Simulation summary

TASK predicts that AgRaSH in No. 129 has a calculated smallest direct gap of 2.568 eV.
PET-OMat-S (machine-learned potential) predicts that Ti3Co4Cu in R-3m (remark: without LO-TO splitting) has a top optical phonon of 288 cm-1.
DFT (PBEsol) gives CrNa₃H₆ in No. 12 (-1.5% biaxial strain in the (001) plane, other dimensions held) a calculated band gap of 1.8 eV.
HSE06 hybrid DFT gives Nb2WVS8 in Cmmm a net moment of 0.1 μB/atom.
PET-OMAD-S (machine-learned potential) predicts that CuLaSnAsP in No. 8 has a volume of 23 Å³/atom.
r2SCAN meta-GGA predicts that TiZnH₆ in No. 225 has a calculated smallest direct gap of 0.884 eV.
DFT (PBEsol) predicts that MgTi3Ru4 in R-3m has a volume of 14 Å³/atom.
r2SCAN meta-GGA gives Al₃Ru₄Nb in No. 65 (+1.6% biaxial strain in the (100) plane) a volume of 14 Å³/atom.
DFT (PBEsol) predicts that GdLa₆Se₈ in No. 225 has a volume of 29 Å³/atom.
PET-OMat-S (machine-learned potential) gives In₄Pd₅Ni in No. 12 a shear modulus (Hill average) of 21.80 GPa, a Young's modulus (Hill average) of 60.82 GPa, a Poisson's ratio (Hill average) of 0.395, a longitudinal speed of sound in a polycrystal of 3.710 km/s, a transverse speed of sound in a polycrystal of 1.548 km/s and an elastic Debye temperature of 194.8 K.
DFT (PBEsol) gives Cu₂Mg₃O₅ in No. 71 a volume of 10 Å³/atom.
DFT (PBEsol) gives ordered Hf₀.₂Ti₀.₈N in No. 139 (+0.75% uniaxial strain along [110]) a calculated band gap of 0.0 eV.